{"compound": "tetragonal Ag3La4O4S4", "space_group": "I-42m", "method": "r2SCAN", "DOS at EF [per eV per atom]": 0.38}
{"compound": "LaMg2Pt4Al", "space_group": "R-3m", "method": "r2SCAN", "DOS at EF [per eV per atom]": 0.40}
{"compound": "SrNi2In", "space_group": "Pmma", "method": "r2SCAN", "DOS at EF [per eV per atom]": 0.74}
{"compound": "hexagonal Bi2Hf3MnZr3", "space_group": "P-62m", "method": "r2SCAN", "DOS at EF [per eV per atom]": 0.46}
{"compound": "orthorhombic GaLa2", "space_group": "Pnma", "method": "r2SCAN", "DOS at EF [per eV per atom]": 0.62}
{"compound": "rhombohedral Al12BaNi6", "space_group": "R-3m", "method": "r2SCAN", "DOS at EF [per eV per atom]": 0.24}
{"compound": "triclinic GaSe8Ti5", "space_group": "P1", "method": "r2SCAN", "DOS at EF [per eV per atom]": 0.34}
{"compound": "tetragonal Ag2LaMg6", "space_group": "P4/mmm", "method": "r2SCAN", "DOS at EF [per eV per atom]": 0.52}